Computed values

MPB, on r2SCAN+rVV10 with the gap of HSE06 predicts that hexagonal MoB₂S₄ in P-6m2, No. 187 has a minimum center-to-center spacing of two waveguides at a wavelength of 1310 nm of 970 nm.